DFT results

* Si in place of C close to the boundary between the SiO<sub>2</sub> film and the 4H-SiC(1-100) substrate, in 4H-SiC, 1.9 Å from interface 1, site coordinated by 4 Si: TASK (remark: one site in one model; shallow levels aren't counted) stable charge with the Fermi level at the VBM of 4H-SiC 1 e, stable charge with the Fermi level at the CBM of 4H-SiC 0.00 e